DFT results

crystal	symmetry	method	L*	CIELAB a*	b* (CIELAB color)	C* value in CIELAB color space
InPt₆Pa	No. 123	r2SCAN	81	-1	-1	1
Mg5Rh4Pt	P4/mmm	r2SCAN	82	1	5	5
Ir₃SrGe₂	No. 191	r2SCAN	83	-7	13	14
Ga₅La₃	No. 63	r2SCAN	78	0.00	4	4